First-principles data

TiB (Pnma), +4.5% uniaxial strain along [100] by HSE06 => computed energy gap 0.00 eV; vs observed: unstrained TiB (Pnma): band gap 0 eV (a metal, no gap)